DFT results

- the reactant complex of the gas-phase protolysis Rh(EtCp)(cod) + HCl → Rh(cod)Cl + EtCpH, singlet; EtCpH: 1-ethylcyclopentadiene, cod: 1,5-cyclooctadiene: PW6B95-D3(BJ)//ωB97X-D3(BJ) (remark: not checked against measurements) ΔH(298 K) relative to separated reactants -29.0 kJ/mol